## InAgCu6Ni4Sn4 (space group C2/m)
PET-OMat-S (machine-learned potential) results
remark: doubtful: the cell and its end members may not have kept one structure
energy of mixing from AgCu3Ni2Sn2 and InCu3Ni2Sn2 in the R-3m structure: 17.02 meV/atom